Computed values

According to r2SCAN on r2SCAN+rVV10 geometries, a freestanding (101)-oriented tetragonal HfO₂ (P42/nmc) thin film with a thickness of 6 cation layers (indexed on a 3.6 × 3.6 × 5.2 Å cell, bare, doped with 1 Zr for Hf per 45 Å² cell, dopants in the middle layers) (remark: not checked against measurements; the doped film is only metastable) has a solution energy (taking up monoclinic ZrO2 and giving off monoclinic HfO2) of -0.058 eV per Zr and an abs. change in face-to-face E_vac offset (doped vs. undoped) of 0.00 eV.